Na2InAlTe4 in I-4 by r2SCAN+rVV10 => calculated minimum direct energy gap 2.20 eV, calculated band gap including spin-orbit coupling 2.03 eV
BaLaMgRuO6 in I-4 by r2SCAN => me* in the ab plane 2.8 m0, effective mass of electrons along the crystallographic c axis 1.4 m0